Computed values

| Compound | Symmetry | System | Functional | Result |
|---|---|---|---|---|
| rhombohedral InScS2 | R3m | under an applied pressure of 1 GPa | HSE06 | calculated smallest direct gap 2.145 eV |
| monoclinic Ga5AlIn2P6As2 | Pm | constrained to the In2AlGa5P6Sb2 lattice | HSE06 | calculated smallest direct gap 1.337 eV |
| orthorhombic ZrYNO2 | I2_12_12_1 | - | DD-PBE0 | calculated smallest direct gap 4.031 eV |
| monoclinic CH7P7O4 | Pc | - | HSE06+D3 | calculated smallest direct gap 2.281 eV; hole mass (harmonic mean over directions) 1.421 m_e |